{"formula": "amorphous InGaZnO4", "case": "O atom (neighbours Zn at 2.03 Å (which has 5 O), Zn at 2.09 Å (4 O), In at 2.15 Å (5 O), In at 2.27 Å (5 O); 2.82 Å from the defect) at an O vacancy (charge +1; the missing O was bonded to 3 In and 1 Ga; nearest metals In at 2.1 Å, In at 2.3 Å, Ga at 2.3 Å, In at 2.5 Å and Ga at 3.4 Å)", "xc": "DFT (r2SCAN)", "remark": "not checked against measurements; a learned potential made the glass; it may ionize in a larger cell; this form is never the stable one in HSE06", "¹⁷O a_iso [MHz]": -53.6, "smallest-magnitude principal value of the ¹⁷O hyperfine tensor [MHz]": -46.9, "¹⁷O HFC tensor principal value of intermediate magnitude [MHz]": -47.2, "largest-magnitude ¹⁷O A-tensor principal component [MHz]": -66.7}